Simulation summary

Calculations on Cs4KCuO2Se (space group P4/mmm) with r²SCAN yield an electron effective mass of 0.51 m_e.
With rev-vdW-DF2, we obtain for W2Mo2Se3Te5 (space group P3m1) (-3% equibiaxial strain in (0001)) a volume of 22.4 Å³/atom.
With r²SCAN, we obtain for YScCu2Te4 (space group P2/m) a computed band gap of 0.40 eV.
With PET-OMat-S (machine-learned potential), we obtain for HfGe (space group Pnma) a bulk modulus of 123 GPa.
With HSE, we obtain for In4SnSb2Se (space group I-42m) a formation energy of -0.25 eV/atom.
With AM05, we obtain for HfCr4In3 (space group P4/mmm) a density of states within about 0.2 eV of the Fermi level of 0.714 states/eV per atom, a spin polarisation near the Fermi level of -49.64 % and a largest spin moment on one atom of 2.857 μB.
With Hartree-Fock, we obtain for 2H-AgAlO2 (+2.4% shear deformation between [11-20] and [1-100]) a computed band gap of 10.97 eV. When unstrained AgAlO2 (β, cristobalite type) is measured, the band gap is 2.95 eV.
Calculations on Sc3SnN2 (space group P63/mmc) (6 GPa) with GGA-PBEsol yield a reflectance at 589 nm of 53.28 %, a refractive index at 589 nm of 2.789, a refractive index at 193 nm of 1.692 and an extinction coefficient at 193 nm of 1.882.